{"compound": "wurtzite beryllium selenide", "space_group": "P63mc, #186", "method": "PBE", "remark": "doubtful: it includes the strain energy of another functional's geometry", "energy relative to zinc blende [meV per atom]": 6.09}
{"compound": "aluminum antimonide (AlSb)", "space_group": "Cmcm, #63", "method": "PBE", "remark": "doubtful: it includes the strain energy of another functional's geometry", "energy relative to zinc blende [meV per atom]": 227.8}